Calculated properties

HBr-modified α-MoO$_3$(010) (10.8 molecules/nm² adsorbed on the bare surface), reaction HBr(g) → HBr(surface, split or whole), 1.29 nm² cell; HSE06//r2SCAN+rVV10 (remark: not checked against measurements; a rebuilt layer, which a real surface needn't reach; the slab may be too thin); mean reaction energy (from zero up to this coverage) -0.20 eV; mean reaction energy (from 7.0 per nm² up to this coverage) -0.05 eV